First-principles data

r2SCAN meta-GGA predicts that Ir1 La2 O6 in P212121 has a crystallographic density Dx of 7.11 g cm⁻³, a formation energy with respect to competing phases of 15 meV atom⁻¹ and a cohesive energy per atom of 6.02 eV/atom.
r2SCAN meta-GGA gives Hf2Ga3 in Fdd2 a crystallographic density Dx of 10.83 g cm⁻³, a formation energy with respect to competing phases of -18 meV atom⁻¹, a cohesive energy per atom of 4.81 eV/atom and a DOS at the Fermi level of 0.42 per eV per atom.